DFT results

Task: estimate the DFT (r2SCAN) result for a free-standing 1.58 nm diameter [110] nanowire of TiN (Fm-3m) (62 atoms per repeat, as Ti31N31) (remark: magnetic here, unlike the bulk, perhaps spuriously).
Answer: density of states at the Fermi level 0.342 states/(eV atom)

Task: estimate the DFT (r2SCAN) result for a free-standing 1.12 nm thick (111) film of OsAl (Pm-3m) (13 atomic layers, both faces Al-terminated).
Answer: density of states at the Fermi level 0.750 states/(eV atom)

Task: estimate the DFT (PBEsol) result for randomly distributed substitutional F on Mo sites in Mo (molybdenum) (No. 229) (N$_{defects}$/N$_{sites}$ = 3.0/100) (remark: many defects may have changed form on relaxing).
Answer: density of states at the Fermi level 0.60 states/(eV atom)

Task: estimate the DFT (r2SCAN) result for a freestanding 2.95 nm (10$\bar{1}$1) film of Re (rhenium) (No. 194) (28 atomic planes, both surfaces ending in Re 0.35 Å above the adjacent plane as cut).
Answer: density of states at the Fermi level 0.783 states/(eV atom)

Q: What does DFT (PBEsol) give for randomly distributed substitutional Ta on Sc sites in Al$_3$Sc (scandium trialuminide) (No. 221) (concentration 12% on the scandium sublattice, 2.9 per 100 sites overall)?
A: The density of states at the Fermi level is 0.34 states/(eV atom).

Q: What does PBEsol on rescaled r2SCAN geometries give for a free-standing 2 nm thick (101) film of Al3Zr (I4/mmm) (D023 structure, 41 atomic layers, both faces Al-terminated and cut 0.49 Å above the next Al layer)?
A: The density of states at the Fermi level is 0.457 states/(eV atom).

Q: What does RPBE on rescaled r2SCAN geometries give for a freestanding 1.21 nm (110) film of Rh (metallic rhodium) (No. 225) (slab of 9 atomic layers, ordered F adlayer (9.8 atoms/nm²) on the top surface) (remark: functionals differ widely on its moments)?
A: The N(E$_F$) per atom of the conductor is 1.72 states/(eV atom).

Q: What does LDA on PBEsol geometries give for randomly placed W atoms on Al sites in CuAl2 (I4/mcm) (2.9 per 100 lattice sites, or 4% of the Al sites)?
A: The density of states at the Fermi level is 0.36 states/(eV atom).

Task: estimate the DFT (r2SCAN) result for a free-standing 0.77 nm diameter [110] nanowire of AuAl2 (Fm-3m) (11 atoms per repeat, as Al7Au4).
Answer: density of states at the Fermi level 0.471 states/(eV atom)

Q: What does LDA on PBEsol geometries give for antisite disorder in RuAl (Pm-3m) (long-range order parameter 0.51, where 1 is ordered and 0 random, begun with parallel moments) (remark: relaxed without spin)?
A: The density of states at the Fermi level is 0.59 states/(eV atom) and the total energy per atom referenced to the perfect lattice is 0.261 eV atom⁻¹.

Task: estimate the r2SCAN on PBEsol geometries result for randomly distributed substitutional Ti on Si sites in TiSi (titanium monosilicide) (No. 62) (12.0 per 100 lattice sites, i.e. 24% of the Si sublattice, ferromagnetic initialization) (remark: the lattice partly rebuilt itself on relaxing; a cell changed shape, which a film might not allow; this functional tends to overestimate metals' moments; relaxed without spin).
Answer: density of states at the Fermi level 0.67 states/(eV atom)

Task: estimate the r2SCAN on PBEsol geometries result for randomly placed Cl atoms on Si sites in NiSi (Pnma) (6.2 per 100 lattice sites, or 12% of the Si sites).
Answer: density of states at the Fermi level 0.33 states/(eV atom)

Task: estimate the DFT (PBEsol) result for randomly distributed substitutional Cl on Al sites in TiAl (titanium monoaluminide) (No. 123) (concentration 12% on the aluminum sublattice, 5.9 per 100 sites overall) (remark: many defects may have changed form on relaxing).
Answer: density of states at the Fermi level 0.88 states/(eV atom)

Q: What does PBEsol on rescaled r2SCAN geometries give for a freestanding 1.13 nm (112) film of NbAs (niobium monoarsenide) (No. 109) (10 atomic planes, different top and bottom terminations (top: Nb), ordered array of 3.2 H adatoms per nm² on the upper surface) (remark: functionals differ widely on its moments)?
A: The N(E$_F$) per atom of the conductor is 0.624 states/(eV atom).

Task: estimate the DFT (PBEsol) result for randomly placed Al atoms on Ni sites in Ni3Al (Pm-3m) (12.0 per 100 lattice sites, or 16% of the Ni sites, begun with parallel moments) (remark: any ferromagnetism of this host is weak, and may not be real).
Answer: density of states at the Fermi level 0.42 states/(eV atom)

Task: estimate the LDA on PBEsol geometries result for site-exchange disorder in CaSi (calcium monosilicide) (No. 63) (degree of long-range order η = 0.75, 1 for perfect order, 0 for a random alloy) (remark: the lattice partly rebuilt itself on relaxing; a cell changed shape, which a film might not allow).
Answer: density of states at the Fermi level 0.39 states/(eV atom) and total energy per atom referenced to the perfect lattice 0.204 eV atom⁻¹

Q: What does DFT (PBEsol) give for randomly placed Mo atoms on Cu sites in Cu (Fm-3m) (5.8 per 100 lattice sites, begun with parallel moments) (remark: relaxed without spin)?
A: The density of states at the Fermi level is 0.42 states/(eV atom).

Q: What does r2SCAN on rescaled PBEsol geometries give for a free-standing 0.87 nm diameter [110] nanowire of Ni (Fm-3m) (14 atoms per repeat)?
A: The density of states at the Fermi level is 0.963 states/(eV atom).

Task: estimate the r2SCAN on PBEsol geometries result for randomly distributed substitutional Pt on Ir sites in Ir (iridium) (No. 225) (N$_{defects}$/N$_{sites}$ = 5.8/100).
Answer: density of states at the Fermi level 0.87 states/(eV atom)

Q: What does DFT (PBEsol) give for Ti$_{45}$W$_{30}$N$_{25}$ in the amorphous state (amorphized by a melt-quench cycle) (remark: its elements have begun to separate, so it may depend on the cell's size; a learned potential made the glass)?
A: The N(E$_F$) is 0.68 states/(eV atom).

Task: estimate the DFT (r2SCAN) result for a freestanding 1.24 nm (111) film of TiSi$_2$ (titanium disilicide) (No. 70) (a < b < c setting, 20 atomic layers, Si-terminated on both faces with the cut 0.28 Å above the next Si layer, ordered Cl adlayer of 4.4 atoms/nm² on the top face).
Answer: N(E$_F$) per atom of the conductor 0.473 states/(eV atom)

Q: What does LDA on PBEsol geometries give for amorphous Ni48Al12O40 (melt-quenched, begun with parallel moments) (remark: its elements have begun to separate, so it may depend on the cell's size; a learned potential made the glass)?
A: The N(E$_F$) is 0.86 states/(eV atom).

Task: estimate the RPBE on rescaled r2SCAN geometries result for a free-standing 0.7 nm thick (01-11) film of Ta2N (P-3m1) (9 atomic layers, both faces Ta-terminated and cut 0.18 Å above the next N layer).
Answer: density of states at the Fermi level 0.510 states/(eV atom)

Task: estimate the PBEsol + non-self-consistent spin-orbit coupling on rescaled r2SCAN geometries result for a free-standing 0.79 nm thick (10-10) film of NbSi2 (P6222) (11 atomic layers, both faces Si-terminated and cut 0.66 Å above the next Si layer).
Answer: density of states at the Fermi level 0.465 states/(eV atom)

Task: estimate the RPBE on rescaled r2SCAN geometries result for a free-standing 0.99 nm thick (010) film of ZrSi2 (Cmcm) (6 atomic layers, both faces Si-terminated and cut 2.14 Å above the next Zr layer).
Answer: density of states at the Fermi level 0.979 states/(eV atom)

Q: What does RPBE on rescaled r2SCAN geometries give for an unsupported Ø 1.06 nm nanowire with [0001] axial orientation, made of Ni$_2$Al$_3$ (No. 164) (32-atom Al$_{19}$Ni$_{13}$ repeat unit)?
A: The density of states at the Fermi level is 0.643 states/(eV atom).

Task: estimate the DFT (r2SCAN) result for a freestanding 1.41 nm (100) film of Mo$_3$Si (trimolybdenum silicide) (No. 223) (11 atomic layers thick, with two Mo/Si-terminated surfaces).
Answer: density of states at the Fermi level 0.653 states/(eV atom)

Q: What does LDA on PBEsol geometries give for randomly distributed substitutional Ti on Ta sites in Ta (tantalum metal) (No. 229) (N$_{defects}$/N$_{sites}$ = 6.0/100)?
A: The density of states at the Fermi level is 1.3 states/(eV atom).

Task: estimate the DFT (r2SCAN) result for a free-standing 0.44 nm diameter [0001] nanowire of Ti (P63/mmc) (4 atoms per repeat) (remark: a lower magnetic state may have been missed; magnetic here, unlike the bulk, perhaps spuriously; another spin state competes).
Answer: density of states at the Fermi level 0.882 states/(eV atom)

Task: estimate the LDA on PBEsol geometries result for randomly distributed substitutional Sn on Al sites in Al (aluminium) (No. 225) (N$_{defects}$/N$_{sites}$ = 25.0/100) (remark: the lattice partly rebuilt itself on relaxing; a cell changed shape, which a film might not allow).
Answer: density of states at the Fermi level 0.44 states/(eV atom)

Task: estimate the PBEsol on rescaled r2SCAN geometries result for an unsupported Ø 0.45 nm nanowire with [100] axial orientation, made of ZrN (zirconium mononitride) (No. 225) (6-atom Zr$_3$N$_3$ repeat unit) (remark: run without spin, though it may be magnetic).
Answer: density of states at the Fermi level 0.923 states/(eV atom)

Q: What does r2SCAN on PBEsol geometries give for randomly located nitrogen interstitial defects (N_i) in CoSi (cobalt monosilicide) (No. 198) (6.2 per 100 host sites, ferromagnetic initial configuration) (remark: this functional tends to overestimate metals' moments)?
A: The density of states at the Fermi level is 0.28 states/(eV atom).